First-principles data

At the LAK on r2SCAN geometries level, an O atom (bonded to 1 In, 1 Ga and 2 Zn; 3.92 Å from the defect) at interstitial H (charge +1; as a hydroxyl; nearest metals Ga at 2.5 Å, Zn at 2.7 Å, Zn at 2.7 Å, In at 2.8 Å and Zn at 2.8 Å) in a-InGaZnO4 obtained at a quenching rate of 3 K ps⁻¹ (remark: such values missed their lab check; a learned potential made the glass) shows a quadrupole coupling C_Q of ¹⁷O of 2.77 MHz.
At the r2SCAN+rVV10 level, one Co atom on free-standing pristine monolayer 1H-WSe2, at 2% biaxial tension (where it lands, in a periodic sheet of 81 atoms) shows a highest filled level relative to the vacuum (on the atom's side) of -4.48 eV and a lowest empty level relative to the vacuum (on the atom's side) of -3.85 eV.
According to r2SCAN+rVV10, the etch step (*O)Si(OH)3 + H2O(g) → *OH + Si(OH)4(g) (H2O breaking the last Si-O back bond, with a neighbouring group of the surface as the proton's relay; once the site has reacted with 1 H2O) on α-quartz SiO2(0001) with 9.7 geminal silanols per nm² (1.44 nm² cell) (remark: charges from the smooth valence density) has a Bader charge of the reacting Si atom at the transition state of 3.23 e.
According to ωB97X-D3(BJ), gaseous IrCl(CO)⁺ (doublet, cation of: carbonylchloroiridium) has a zero-point energy of 0.266 eV.
According to r2SCAN, cubic Mo3Al [Pm-3n, #223] (remark: not checked against measurements) has a bulk ballistic conductance per area at 300 K (along [10-1]) of 0.497 ×10¹⁵ S/m².
At the HSE06 ΔSCF on r2SCAN geometries level, a Zn atom (neighbours O at 1.94, 2.01 and 2.05 Å; H at 1.64 Å; nearest metal In at 3.10 Å; 1.64 Å from the defect) at an O vacancy holding one H (charge -1; as H on metal; the missing O was bonded to 2 In and 2 Zn; nearest metals Ga at 1.6 Å, In at 1.6 Å, Zn at 2.1 Å, Ga at 3.2 Å and Zn at 3.4 Å) in amorphous In-Ga-Zn-O (In:Ga:Zn = 3:1:1) (remark: not checked against measurements; a learned potential made the glass; it may ionize in a larger cell; metals trap two of the electrons, and in HSE06 such forms are almost never as stable as charge +1; without the cell's charged background, about 0.2 eV higher per unit of positive charge) shows a core-level Zn 2p binding-energy shift (relative to its element's mean in the defect-free film) of -0.21 eV.
According to r2SCAN, a Hf atom (bonded to 5 O at 1.90 to 2.31 Å; 2.3 Å from the defect's centre; 3.0 Å into the monoclinic HfO2(010) from the electrode's outer plane) at an O vacancy (2.0 Å into the monoclinic HfO2(010) from the electrode's outer plane) in a stack of monoclinic HfO2(010) between TiN(001) electrodes with 3.7 more O per nm² (remark: one small model of the interface; a lower structure may be missing) has a Bader charge of Hf (ground state) of 2.62 e and a gain of electrons on the atom with a core hole (in the bands within about 1 eV of the Fermi level) of 0.53.
According to HSE06 band edges on the r2SCAN+rVV10 line-up, a short-circuited NbN(111)/AlN(0001)/NbN(111) capacitor with a wurtzite film and Nb-terminated electrodes (8 cation planes thick, rock-salt NbN strained to fit the film, abrupt single-domain model) (remark: this method missed its lab check; an electrode reconstructed) has an electron barrier (interface that the polarization points away from) of 2.87 eV, an electron barrier (interface that the polarization points toward) of 2.34 eV, a hole barrier (interface that the polarization points away from) of 2.79 eV and a hole barrier (interface that the polarization points toward) of 3.31 eV.
At the r2SCAN level, an O atom (bonded to 3 In and 1 Zn at 2.09 to 2.14 Å) in amorphous In-Zn-O with In:Zn = 2:1 (defect-free, quenched sample 2) (remark: such values missed their lab check; a learned potential made the glass) shows a quadrupole coupling C_Q of ¹⁷O of -2.57 MHz and a field-gradient asymmetry η of 0.50.
At the RPBE level, a Si dangling bond (backed by three O) near the interface of SiO2 on Si(001) (model 3) (3.6 Å into the amorphous SiO2 from interface 2, total charge 0, reaction: Si-H + HF → Si-F + H2) (remark: one path at one site in one model; not checked against measurements) shows an energy of the initial state relative to the neutral passivated site alone and HF in the gas of -0.03 eV, an energy of the final state relative to the neutral passivated site alone and HF in the gas of -0.89 eV and a reaction energy from separated reactants to separated products of -1.20 eV.
At the r2SCAN level, Y2Mo3Si4 [P21/c] (r2SCAN structure, axes c < a < b) shows a product ρλ of resistivity and mean free path (constant mean free path, from the conductivity's mean over directions) of 53.0 ×10⁻¹⁶ Ω m².
According to r2SCAN on r2SCAN+rVV10 geometries, the reaction Si-CH3 + HCl → Si-Cl + CH4 of one molecule with one Si-CH3 bond in carbon-doped oxide (SiCOH) with one CH3 per Si (amorphous Si22C22O33H66 model) (at one 1.84 Å bond picked as typical, with the attacked Si bonded to 3 O and 1 C, and the leaving C to 3 H and 1 Si at angles of 111°, 111° and 111° to the bond) (remark: the same calculation in r2SCAN+rVV10 missed its lab check on reaction energies; the glass is a bond-switching model) has a reaction energy (from the free gas and the empty glass, with the by-product removed to the gas, negative if favourable) of -1.11 eV.